First-principles data

Calculations on K2Mg5In3 [I4/mmm] with r²SCAN yield a ΔE_f of -0.1 eV/atom.
Calculations on the (0001) face of merenskyite (PdTe2) with r²SCAN yield an E_surf of 0.2 J/m².
With r²SCAN, we obtain for NaNb3O8 [P21/c] a largest principal value of the r2SCAN BTE lattice thermal conductivity tensor at 300 K of 4.19 W m-1 K-1.
With a fit to the RPA's screening (on r²SCAN's bands), we obtain for Ga2Te5 [I4/m] a screening wavenumber of 1.16 Å⁻¹.
With HSE06, we obtain for CuSiON [Cmce, No. 64] a theoretical bandgap energy of 2.5 eV.
With r²SCAN, we obtain for magnesium scandium chromium sulfide (Mg2ScCr3S8) [R-3m, No. 166] a ΔE_f of -1.4 eV/atom.
With HSE06, we obtain for tin vanadium oxide (SnVO4) [Cmmm, No. 65] (temperature: 300) a Γ_4ph/Γ_total of heat-carrying modes (300 K, BTE, HSE06) of 7.9 % and a phonon mean free path at 50% cumulative lattice thermal conductivity at 300 K (BTE, HSE06) of 25.2 nm.
With r²SCAN, we obtain for MgAl2GeN4 [Pmn2_1, No. 31] (temperature: 300) a r2SCAN phonon thermal conductivity κ_ph in the direction of best heat conduction at 300 K of 93.44 W m-1 K-1, an isotopically pure average lattice thermal conductivity at 300 K (r2SCAN, BTE) of 98.13 W m-1 K-1, a four-phonon contribution to the total scattering rate of heat-carrying phonons at 300 K (BTE, r2SCAN) of 1.6 %, a phonon mean free path at 50% cumulative lattice thermal conductivity at 300 K (BTE, r2SCAN) of 357.7 nm, a κ_ph,a (300 K, r2SCAN BTE) of 93.44 W m-1 K-1 and a r2SCAN lattice thermal conductivity κ_L in the b direction at 300 K from the phonon Boltzmann equation of 83.68 W m-1 K-1.
Calculations on rubidium protactinium oxide (RbPaO3) [Pm-3m, No. 221] with r²SCAN yield a ΔE_f of -3.4 eV/atom.
With r²SCAN, we obtain for magnesium indium selenide (Mg2In2Se5) [P-3m1, No. 164] a bulk modulus K of 27 GPa.
Calculations on fluorite-type PtGa2 [Fm-3m, No. 225] with r²SCAN yield a magnetic moment of 0.0 μB per atom.
Calculations on ordered Mg0.5Hg0.25Cd0.25Se [I-42m, No. 121] with r²SCAN+rVV10 yield a magnetic moment of 0.0 μB per atom.